{"formula": "clean TiN(100)", "case": "reaction Ru(tmm)(CO)3 → Ru(tmm)(CO)2* + CO* (Ru(tmm)(CO)3 = tricarbonyl(trimethylenemethane)ruthenium) at a full inhibitor layer of methanethiol (bound by MeSH → CH3S* + ½ H2; 6.2 per nm²), less one molecule per cell,, simulation cell cross-section 1.78 nm²", "xc": "r2SCAN+rVV10", "remark": "not checked against measurements; an unconfirmed saddle; other bonds change too", "transition-state energy (relative to the separated reactants) [eV]": 2.10, "activation barrier (from the adsorbed state) [eV]": 2.46, "shift of the transition-state energy by the inhibitor (inhibited less uninhibited surface, each at its best site) [eV]": 2.87}
{"formula": "bare Cu(111)", "case": "reaction [C6H4N3]* + Hf(NMe2)4 → NMe2* + [C6H4N3]Hf(NMe2)3* (Hf(NMe2)4 = tetrakis(dimethylamido)hafnium) at a full inhibitor layer of benzotriazole (bound by benzotriazole → C6H4N3* + ½ H2; 4.7 per nm²), 1.48 nm² cell", "xc": "optB88-vdW//r2SCAN+rVV10", "remark": "not checked against measurements; a structure isn't fully relaxed; from a constrained structure, not a true saddle", "transition-state energy (relative to the separated reactants) [eV]": 4.41, "activation barrier (from the adsorbed state) [eV]": 5.29}
{"formula": "a-Si3N4 surface bearing 4.3 NH2 groups and 4.3 NH groups per nm²", "case": "reaction [C2H2N3]* + HfCl4 → Cl* + [C2H2N3]HfCl3 at a full inhibitor layer of 1,2,4-triazole (bound by triazole + NH2* → C2H2N3* + NH3; 3.4 per nm²), simulation cell cross-section 1.16 nm²", "xc": "optB88-vdW//r2SCAN+rVV10", "remark": "not checked against measurements; its edge-sharing tetrahedra may be unusually reactive; one patch of a glass that a learned potential made; the slab has a lower form", "transition-state energy (relative to the separated reactants) [eV]": 0.54, "activation barrier (from the adsorbed state) [eV]": 2.08, "reaction energy (from the separated reactants to the adsorbed products) [eV]": -0.72, "reaction energy (from the separated reactants to the separated products) [eV]": 0.26}
{"formula": "hydroxylated m-ZrO2(-111) with 4.5 bridging OH/nm²", "case": "reaction O-H* + Ru(EtCp)2 → O-Ru(EtCp)* + EtCpH (Ru(EtCp)2 = bis(ethylcyclopentadienyl)ruthenium) at a full inhibitor layer of trimethoxy(propyl)silane (bound by Si(nPr)(OMe)3 + H* → SiC5H13O2* + CH4O; 2.3 per nm²), simulation cell cross-section 1.33 nm²", "xc": "r2SCAN+rVV10", "remark": "not checked against measurements; from a constrained structure, not a true saddle", "transition-state energy (relative to the separated reactants) [eV]": 3.97, "activation barrier (from the adsorbed state) [eV]": 4.65, "shift of the transition-state energy by the inhibitor (inhibited less uninhibited surface, each at its best site) [eV]": 3.18}